When a pair made of a substitutional carbon atom and an interstitial nitrogen atom in Si-I (charge 0, spin 1/2, about C1 symmetry, nucleus: Si with 4 Si at 2.36 to 2.45 Å, 3.37 Å from the atom with the most spin) is calculated with DD-PBE0 on HSE06 geometries, the site spin magnetisation (Voronoi-cell integration) is 0.042 electrons.
When W on Hf's site in monoclinic HfO2 (space group P21/c) (charge 0, spin 1, about C1 symmetry, nucleus: W with 7 O at 2.02 to 2.19 Å, part of the defect and with the most spin) is calculated with r²SCAN on HSE06 geometries, the site spin magnetisation (Voronoi-cell integration) is 1.474 electrons.
We ran DD-PBE0 on HSE06 geometries on an interstitial tantalum atom in beta-N4Si3 (space group P63/m) (charge +3, spin 1, about S6 symmetry, nucleus: Si with 4 N at 1.73 to 1.75 Å, 5.77 Å from the atom with the most spin, mean of 6 alike) and found that its site spin magnetisation (Voronoi-cell integration) is 0.000 electrons.
We ran DD-PBE0 on HSE06 geometries on substitutional nickel on the silicon site in 4H-CSi (4H polytype, charge +1, spin 1/2, on the hexagonal site of Si, about Cs symmetry, nucleus: Ni with 4 C at 1.92 to 1.94 Å, part of the defect and with the most spin) and found that its site spin magnetisation (Voronoi-cell integration) is 0.561 electrons.
We ran r²SCAN on HSE06 geometries on a pair made of substitutional nitrogen on the arsenic site and a gallium vacancy in zinc-blende AsGa (charge -1, spin 1, about Cs symmetry, nucleus: Ga with 4 As at 2.46 to 2.49 Å, 4.5 Å from the atom with the most spin, mean of 2 alike) and found that its site spin magnetisation (Voronoi-cell integration) is 0.033 electrons.
We ran PBEsol on HSE06 geometries on a pair made of substitutional boron on the silicon site and substitutional phosphorus on the silicon site in alpha-quartz O2Si (space group P3221) (charge +1, spin 1/2, about C1 symmetry, nucleus: P with 4 O at 1.51 to 1.54 Å, part of the defect, 3.87 Å from the atom with the most spin) and found that its site spin magnetisation (Voronoi-cell integration) is 0.000 electrons.
We ran DD-PBE0 on HSE06 geometries on substitutional aluminum on the tin site in rutile O2Sn (space group P42/mnm) (charge 0, spin 1/2, about C2v symmetry, nucleus: Sn with 6 O at 2.07 to 2.10 Å, 3.67 Å from the atom with the most spin, mean of 2 alike) and found that its site spin magnetisation (Voronoi-cell integration) is -0.001 electrons.